## MnNa2GeF6 (R3, rhombohedral)
r2SCAN+U results
number of 3d electrons per manganese atom in filled states: 5.1
barycentre of the filled part of the Mn 3d band referenced to the valence band edge E_v: -2.35 eV
number of 4s electrons per germanium atom in filled states: 1.8
barycentre of the filled part of the Ge 4s band referenced to the valence band edge E_v: -5.10 eV
number of 4p electrons per germanium atom in filled states: 0.8
barycentre of the filled part of the Ge 4p band referenced to the valence band edge E_v: -5.45 eV

## Ga3Pt4Ba2Sb (P-4m2, tetragonal)
r2SCAN results
number of 4p electrons per gallium atom in filled states: 2.2
occupied Ga 4p band centre relative to E_F: -3.20 eV
number of 5s electrons per antimony atom in filled states: 1.6
occupied Sb 5s band centre relative to E_F: -9.76 eV
number of 5p electrons per antimony atom in filled states: 3.5
occupied Sb 5p band centre relative to E_F: -3.66 eV